Simulation summary

HSE06 hybrid DFT predicts that RbTlPb2F6 (Amm2) has a calculated energy band gap of 4.20 eV.

HSE06 hybrid DFT predicts that Er4Al2O9 (P21/c) (remark: 4f levels left out) has a calculated energy band gap of 5.93 eV.

HSE06 hybrid DFT gives BiGaO3 (Cm) a calculated energy band gap of 3.34 eV.

HSE06 hybrid DFT predicts that KWSbO6 (Ima2) has a calculated energy band gap of 4.45 eV.

r²SCAN+rVV10 predicts that Na7InS3 (I4/mmm) has a calculated energy band gap of 0.00 eV.

HSE06 hybrid DFT predicts that Cs2PoI6 (Fm-3m) has a calculated energy band gap of 2.18 eV.

HSE06 hybrid DFT gives beta-TaON (P21/c) a calculated energy band gap of 3.14 eV. When it is measured, the band gap is 2.5 eV.

r2SCAN meta-GGA gives CaPtSi (F-43m) a calculated energy band gap of 0.00 eV.

r²SCAN+rVV10 predicts that CsBa2GeS4Cl (P21/c) has a calculated energy band gap of 3.08 eV. In experiments on CsBa2GeS4Cl (monoclinic), the band gap is 3.33 eV.

DD-r²SCANH with spin-orbit coupling predicts that LuAlB2O6 (C2/c) has a calculated energy band gap of 9.73 eV.

G0W0 with spin-orbit coupling predicts that RbBiF4 (P4/mmm) has a calculated energy band gap of 5.76 eV.

HSE06 hybrid DFT predicts that CsAg3Te2 (C2/m) has a calculated energy band gap of 1.08 eV.